Simulation summary

| formula | space group | case | functional | remark | anisotropic hyperfine constant b of ⁹³Nb (A∥ = a + 2b) [MHz] |
|---|---|---|---|---|---|
| m-HfO2 | - | (Nb_Hf + S_O) complex, charge -1, spin 1, on the O site with 3 Hf at a mean 2.08 Å, about C1 symmetry, nucleus: Nb with 6 O at 2.16 to 2.25 Å and 1 S at 2.34 Å, part of the defect and with the most spin | DD-PBE0 on HSE06 geometries | transition-metal guests' couplings missed their lab check; the orbital term is left out, and may be large | 25.2 |
| monoclinic ZrO2 | P21/c | Nb_Zr, charge -1, spin 1, about C1 symmetry, nucleus: Nb with 7 O at 2.11 to 2.28 Å, part of the defect and with the most spin | HSE06 | transition-metal guests' couplings missed their lab check; the orbital term is left out, and may be large | 25.1 |